Mo2RuV3 in Cmmm was studied in DFT-PBEsol, where its density of states within about 0.4 eV of the Fermi level equals 0.626 states/eV per atom, its shear modulus (Hill average) equals 106.0 GPa, its Young's modulus (Hill average) equals 279.3 GPa, its Poisson's ratio (Hill average) equals 0.318, its longitudinal speed of sound in a polycrystal equals 6.641 km/s and its transverse speed of sound in a polycrystal equals 3.429 km/s.
Within HSE12s, the point defect Na_Zr in Fe2InZr2 in P4/mbm (1/12 substitution) is found to have a density of states within about 0.4 eV of the Fermi level of 0.438 states/eV per atom, a spin polarisation near the Fermi level of 5.08 %, a net spin moment of the cell of 32.05 μB and a largest spin moment on one atom of 3.482 μB.
The point defect Vac_Re^{0} (6-fold site) in P4Re3 in P-1 (cell size N_atoms = 35) was studied in DFT (r2SCAN), where its mean outward shift of the defect site's first shell of neighbours equals -0.005 Å and its largest shift of a host atom equals 0.104 Å.
Within DFT-PBEsol, the point defect Sn_Ge^{0} (site 6 of 6) in Ge3Sn in C2/m (supercell size: 32 atoms, chemical potential limit: Sn-rich) (remark: doubtful: it relaxed to a cell whose proportions differ from the given one's by over 8%) is found to have a formation energy of 0.15 eV.
The point defect Mn_Ge^{0} in GeMnO5Y in P-1 (cell size N_atoms = 32) was studied in DFT-PBEsol, where its computed widest gap near the Fermi level equals 0.291 eV and its computed gap between filled and empty levels equals 0.291 eV.
Cu4Si2Ti3 in P-62m was studied in PET-MAD-S 1.6 (machine-learned potential), where its lowest optical phonon at the zone centre (negative if imaginary) equals 120.0 cm⁻¹.
The point defect Si_P (site 3 of 3) in Al2In3P3Sb2 in Cm (1/9 substitution) was studied in DFT-PBEsol, where its computed widest gap near the Fermi level equals 0.437 eV and its computed gap between filled and empty levels equals 0.000 eV.
Within DFT (r2SCAN), a (11-20)-oriented surface of AlPtY4Zn2 in R-3m (slab thickness = 12.4 Å) is found to have a surface energy of 1.13 J/m².
The point defect Sn_Se^{0} (next to 1 Sn and 2 Te) in a sheet of Se6Sn2Te (cell size N_atoms = 27) was studied in r2SCAN+D3(BJ) (remark: doubtful), where its ionization energy equals 5.75 eV.
A neutral C-on-N antisite in Zr4CuC2N in R-3m (32-atom cell, from the pure elements) was studied in DFT-PBEsol, where its formation energy equals 1.83 eV.
Cu2HfMg2O8Si in C2/m was studied in MACE-MPA-0 (machine-learned potential), where its formation energy equals -2.26 eV per atom.
Within DFT-PBEsol, the (110) surface of Ru2Co2CuAl5 in P4/mmm (8.4 Å film) is found to have a density of states within about 0.2 eV of the Fermi level of 0.730 states/eV per atom.
The point defect Lu_Sr in MgSe2Sr in R-3m (1/7 substitution) was studied in mTASK, where its computed widest gap near the Fermi level equals 3.856 eV and its computed gap between filled and empty levels equals 0.000 eV.
Within DFT-PBEsol, the (110) surface of FeCoNi3 in Cmcm (13.8 Å film) is found to have a mean distance to the nearest neighbour of 2.415 Å, a distance between the film's outermost nuclei of 13.22 Å and a shortest distance between two atoms of 2.345 Å.
Zn substituting for Be in BeCN2 in I-42d (1 in 12) was studied in SevenNet-0 (machine-learned potential), where its substitution energy equals 1.57 eV.
Within PBEsol+DMFT, the point defect Au_Pd^{0} in AuO2Pd in P6_3/mmc (cell size N_atoms = 32) is found to have a largest lasting moment of a d shell in the paramagnet of 1.057 μB and a largest instantaneous moment of a d shell of 1.415 μB.
Within DFT-PBEsol, a (100)-oriented surface of cesium copper tribromide in I4/mmm (slab thickness = 14.6 Å) is found to have a surface energy of 0.13 J/m².
Within GAM, a sheet of Mo2S10Sn2W in Cm (2-layer stack) is found to have an electron affinity of 5.29 eV.
A sheet of HfIn2Se3 in P2_1/m (2-layer stack) was studied in DFT (LDA), where its ionization energy equals 4.18 eV.
Within PET-OMAD-S (machine-learned potential), Zr substituting for La (14-fold site) in La2In3Al in Fmmm (1 in 12) (remark: doubtful: it relaxed to a cell whose proportions differ from the given one's by over 8%) is found to have a substitution energy of 1.04 eV.
The (010) surface of Pd5Au in C2/m (12.4 Å film) was studied in HSE12s, where its computed band gap equals 0.00 eV.
Al3InP2Sb2 in R3m was studied in PET-MAD-S 1.6 (machine-learned potential), where its bulk modulus equals 60 GPa.
A neutral Si-on-Te antisite in La5Si2Te in Fmmm (32-atom cell) was studied in DFT-PBEsol, where its density of states within about 0.4 eV of the Fermi level equals 1.123 states/eV per atom.
Within DFT (r2SCAN), a neutral O vacancy (next to 1 Ge) in La2GeMoO8 in I-4 (24-atom cell, from the pure elements) is found to have a formation energy of 4.29 eV.